Cs6OBr4 [R-3c], on the lattice of Rb6OBr4; HSE06@PBE; theoretical direct band gap: 3.613 eV
ReSSe [P63mc]; optB88-vdW; density of states N(E) averaged over approximately EF ± 0.2 eV: 0.727 states/eV per atom